[DFT (r2SCAN)] gallium mononitride (GaN), Zr atom occupying a Ga lattice site, 1 in 18: a = 3.223 Å, length of lattice vector c = 5.239 Å, mean dopant–neighbour distance over the 4 closest atoms = 2.064 Å, atomic volume change ΔΩ/Ω0 = 3.109 %